Simulation summary

According to LAK on r²SCAN geometries, an O atom (bonded to 1 Ga and 2 Zn; 3.47 Å from the defect) at an O vacancy holding one H (charge -1; as H on metal; the missing O was bonded to 1 Ga and 3 Zn; nearest metals Zn at 1.7 Å, Ga at 1.8 Å, Zn at 2.1 Å, Zn at 2.1 Å and Ga at 3.4 Å) in amorphous 1:3:6 indium-gallium-zinc oxide (remark: such values missed their lab check; a learned potential made the glass; it may ionize in a larger cell; metals trap two of the electrons, and in HSE06 such forms are almost never as stable as charge +1) has a nuclear quadrupole coupling constant C_Q of ¹⁷O of 4.25 MHz.
According to HSE, F on O's site next to F on O's site in Si2N2O (Cmc21) (in its lowest form at each charge) (remark: the pair may not be bound; its two charges lie on unlike sites or axes; not checked against measurements) has a (2+/0) level relative to the valence band maximum of 3.29 eV, a pressure derivative of the (+2/0) level position above the valence-band maximum of -10 meV/GPa and a pressure dependence of the (+2/0) level depth below E_C, d(E_C − E_T)/dP of 68 meV/GPa.